r2SCAN+SOC gives the Ru-Rh compound Ru7Rh2 in P-31m, trigonal a volume of 13.6 Å³/atom.
vdW-DF3-opt2 gives N3Cl in Cmc21 a volume of 16.5 Å³/atom.
HSE06+D3(BJ) gives InGaAt6 in C2 a volume of 38.2 Å³/atom.
PET-OMat-S (machine-learned potential) gives Cs2TeCl2Br4 in I4/mmm a volume of 39.1 Å³/atom.
PET-MAD-S 1.6 (machine-learned potential) predicts that indium aluminum phosphide (In5AlP6) in P3m1, trigonal has a volume of 24.8 Å³/atom.
HSE gives BaO3 in Aea2 (at 2.5 GPa) a volume of 16.2 Å³/atom.
WC predicts that Sc2HfIn3 in P4/mmm has a volume of 21.4 Å³/atom.
GGA-PBEsol predicts that gold copper scandium oxide (AuCuSc2O4) in P-6m2, hexagonal (at 4 GPa) has a volume of 12.7 Å³/atom.
r²SCAN predicts that V2SiMoC4 in P3m1, trigonal has a volume of 11.5 Å³/atom.
rSCAN predicts that yttrium chromium nitride (Y2CrN) in R-3m, rhombohedral has a volume of 20.4 Å³/atom.
GGA-PBEsol predicts that the Hf-Ni-Cu compound Hf4NiCu in P4/mmm, tetragonal has a volume of 17.7 Å³/atom.
EAM (force field) predicts that the Ta-Pt-Ni compound TaPt2Ni in I4/mmm, tetragonal (remark: doubtful: it relaxed to a cell whose proportions differ from the given one's by over 8%) has a volume of 14.4 Å³/atom.
r²SCAN gives RbAlBr3Cl3 in P1 a volume of 35.9 Å³/atom.
r²SCAN gives the Ti-Pt compound TiPt2 in Immm, orthorhombic a volume of 15.2 Å³/atom.
PET-MAD-S 1.6+D3(BJ) (machine-learned potential) gives Mg2NH in R-3m a volume of 12.7 Å³/atom.
vdW-DF predicts that ordered MgSe0.5Te0.5 in I-42d, tetragonal (at 1.5 GPa) has a volume of 30.7 Å³/atom.
MACE-MPA-0 (machine-learned potential) predicts that barium beryllium nitride (Ba2BeN2) in I4/mmm, tetragonal (-0.75% uniaxial strain along [100]) has a volume of 20.5 Å³/atom.
PET-OMat-S (machine-learned potential) gives PdSnSb2 in Cmmm a volume of 25.3 Å³/atom.
PET-OMAD-S (machine-learned potential) predicts that RbMgSbI6 in P312, trigonal (at 6 GPa) has a volume of 34.2 Å³/atom.
r²SCAN predicts that antiperovskite Sr3SnO in Pm-3m, cubic has a volume of 27.3 Å³/atom.
SCAN+rVV10 predicts that KPtO6I in P312 (+0.75% biaxial strain in the (11-20) plane) has a volume of 15.4 Å³/atom.
SCAN gives zinc-blende beryllium telluride (-1% uniaxial strain along [001]) a volume of 22.3 Å³/atom.
r²SCAN predicts that Cs2MgTiTe4 in I-42m has a volume of 39.3 Å³/atom.
r²SCAN gives chromium nitride (Cr4N) in Cmmm, orthorhombic a volume of 10.3 Å³/atom.